The Nb<sub>Ga</sub> defect in rhombohedral ZnInGaO<sub>4</sub> (R3m) (ordered approximant, net defect charge +2 e, 1×10²⁶ defects/m³, e-ph scattering omitted) was studied in r2SCAN + T-matrix and Boltzmann transport (remark: this method missed its lab check on dopants that give free carriers; the real, disordered material conducts heat much less well), where its average phonon-defect relaxation rate 1/τ at 1.5 THz, mass mismatch only equals 0.066 ns⁻¹.
Within r2SCAN + T-matrix and Boltzmann transport, Cr on C's site in 4H-SiC (P63mc) (4H polytype, quasi-cubic (k) C site, neutral, 2 unpaired electrons, Cr relaxed off the site, like an interstitial beside a vacancy, 1e20 defects/cm³) (remark: this method missed its lab check; leaves out scattering by the defect's spin or reorientation) is found to have an average phonon-defect relaxation rate 1/τ at 2 THz, mass mismatch only of 0.16 ns⁻¹, an average phonon-defect relaxation rate 1/τ at 3 THz, mass mismatch only of 0.92 ns⁻¹, an average phonon-defect relaxation rate 1/τ at 4 THz, mass mismatch only of 3.7 ns⁻¹, an average phonon-defect relaxation rate 1/τ at 6 THz, mass mismatch only of 44 ns⁻¹, an average phonon-defect relaxation rate 1/τ at 8 THz, mass mismatch only of 120 ns⁻¹ and an average phonon-defect relaxation rate 1/τ at 12 THz, mass mismatch only of 46 ns⁻¹.
Within PBEsol (partly with r2SCAN force constants) + T-matrix and Boltzmann transport, Ce on Ga's site in beta-Ga2O3 (C2/m) (octahedral Ga site, charge +1, no free-carrier scattering, 1e20 defects/cm³) (remark: the same calculation in r2SCAN missed its lab check on dopants that give free carriers) is found to have an average phonon-defect relaxation rate 1/τ at 1.5 THz, mass mismatch only of 0.67 ns⁻¹, an average phonon-defect relaxation rate 1/τ at 2 THz, mass mismatch only of 3.4 ns⁻¹, an average phonon-defect relaxation rate 1/τ at 3 THz, mass mismatch only of 36 ns⁻¹, an average phonon-defect relaxation rate 1/τ at 4 THz, mass mismatch only of 38 ns⁻¹ and an average phonon-defect relaxation rate 1/τ at 6 THz, mass mismatch only of 16 ns⁻¹.
Within r2SCAN + T-matrix and Boltzmann transport, Mn on Sn's site in rutile SnO2 (P42/mnm) (neutral, 3 unpaired electrons, 1e20 defects/cm³) (remark: this method missed its lab check; leaves out scattering by the defect's spin or reorientation) is found to have an average phonon-defect relaxation rate 1/τ at 1.5 THz, mass mismatch only of 0.22 ns⁻¹, an average phonon-defect relaxation rate 1/τ at 2 THz, mass mismatch only of 0.74 ns⁻¹, an average phonon-defect relaxation rate 1/τ at 3 THz, mass mismatch only of 4.6 ns⁻¹, an average phonon-defect relaxation rate 1/τ at 4 THz, mass mismatch only of 22 ns⁻¹, an average phonon-defect relaxation rate 1/τ at 6 THz, mass mismatch only of 43 ns⁻¹ and an average phonon-defect relaxation rate 1/τ at 8 THz, mass mismatch only of 36 ns⁻¹.